Computed values

compound, symmetry, functional, incompressibility [GPa]
ScAuTe2, R-3m, PBEsol, 42